Calculated properties

DFT (r2SCAN) run on Zr5MnSb2 (No. 140) finished: bulk modulus = 112 GPa
DFT (r2SCAN) run on HfCuSi (No. 139) finished: energy of formation = -0.65 eV per atom
a fit to the RPA's screening (on r2SCAN's bands) run on SrPbGeO4 (P212121) finished: inverse range of the screening = 1.33 Å⁻¹
DFT (r2SCAN) run on BaSc2O4 (No. 15) finished: energy of formation = -3.60 eV per atom